We ran DFT (r2SCAN) on NbZn15Sn16As24N8 [P1] and found that its enthalpy of formation is -0.11 eV per atom.

We ran hybrid DFT (HSE06) on AlCuTeSe [I212121] and found that its enthalpy of formation is -0.64 eV per atom.